Calculated properties

ZnAl₂Se₄ (space group P-42m, tetragonal) by DFT-r2SCAN → formation energy per atom -0.98 eV atom⁻¹
TiNbGaC (space group P-3m1, trigonal) by DFT-r2SCAN → formation energy per atom -0.77 eV atom⁻¹
ordered CdSn₂Se₂.₅Te₀.₅ (space group P3m1, trigonal) by DFT-r2SCAN → formation energy per atom -0.44 eV atom⁻¹
stannite Cu₂ZnGeS₄ by r2SCAN-L (remark: doubtful: it includes the strain energy of another functional's geometry) → formation energy per atom -0.54 eV atom⁻¹
Pt3S2Se4 (space group Cm) by rVV10 → formation energy per atom -0.38 eV atom⁻¹
Li2GaBSe4 (space group I-4) by SCAN+rVV10 (remark: doubtful: it includes the strain energy of another functional's geometry) → formation energy per atom -0.83 eV atom⁻¹
Cs₂CaSe₂ (space group Ibam, orthorhombic) by PET-OMAD-S (machine-learned potential) → formation energy per atom -1.43 eV atom⁻¹
Cu3Zn (space group I4/mmm) by PET-OMAD-S (machine-learned potential) → formation energy per atom -0.08 eV atom⁻¹ [lab value: Cu3Zn (phase not stated): formation enthalpy = -30.1 kJ/mol, or -0.0781 eV/atom (298 K)]
Ti₂Nb₄NiRu₅ (space group I4/mmm, tetragonal) by DFT-r2SCAN → formation energy per atom -0.41 eV atom⁻¹
Ba₃MgO₄ (space group Cmmm, orthorhombic) by PBEsol+D3 → formation energy per atom -2.60 eV atom⁻¹
Ti₄RhAu₃ (space group I4/mmm, tetragonal) by DFT-r2SCAN → formation energy per atom -0.46 eV atom⁻¹
MgMnNi₄Au₂N₂ (space group I4/mmm, tetragonal) by DFT-HSE06 (remark: not the ground state; doubtful) → formation energy per atom -0.30 eV atom⁻¹
BaO₄Br₂ (space group Ccce, orthorhombic) by DFT-r2SCAN → formation energy per atom -0.89 eV atom⁻¹
ordered Mg₂In₀.₅Ga₀.₅NbN₄ (space group Pm, monoclinic) by DFT-r2SCAN → formation energy per atom -0.97 eV atom⁻¹
TiNbWAl₉ (space group Fmm2, orthorhombic) by rev-vdW-DF2 → formation energy per atom -0.34 eV atom⁻¹
BaAu₂Si₂ (space group I4/mmm, tetragonal) by DFT-HSE06 → formation energy per atom -0.43 eV atom⁻¹